Computed values

ωB97M-V//PBE0-D3(BJ) predicts that the gas-phase reaction WOCl4 → WOCl3 + Cl has a bond-breaking enthalpy at 298 K of 269.1 kJ/mol, a ΔGr at 298 K and 1 bar of 221 kJ/mol, a ΔGr at 500 K and 1 bar of 189 kJ/mol and a ΔGr at 700 K and 1 bar of 157 kJ/mol. DD-r2SCAN predicts that rhodium at an interstitial site in Si (silicon) (in its lowest form at each charge) has a relaxation volume ΔV_rel of the 0 charge state of 3.7 Å³, a lower bound over defect orientations of the formation energy change per unit tensile biaxial strain in the (001) plane, defect charge 0 of -47 meV/%, an upper bound over defect orientations of the formation energy change per unit tensile biaxial strain in the (001) plane, defect charge 0 of 9 meV/%, a rate of change of the formation energy with uniaxial-stress tensile strain along [110], q = 0, lowest value over orientations of -22 meV/% and a rate of change of the formation energy with uniaxial-stress tensile strain along [110], q = 0, highest value over orientations of 14 meV/%. ωB97M-V//PBE0-D3(BJ) gives the gas-phase reaction Al(CH3CH(CH2)CH3)Cl2 → Al(CH3CH(CH2)CH3)Cl + Cl (remark: not checked against measurements) a 298 K enthalpy of reaction of 504.1 kJ/mol. RPBE + Boltzmann transport gives LuSi (Cmcm) (remark: the same calculation in r2SCAN missed its lab check) an a-axis phonon-limited resistivity at 295 K of 54.2 μΩ·cm, a ρph along the b axis at 295 K of 33.1 μΩ·cm, an electrical resistivity due to phonon scattering at 295 K, current along c of 9.92 μΩ·cm and a directionally averaged electron-phonon resistivity at 295 K of 20.1 μΩ·cm.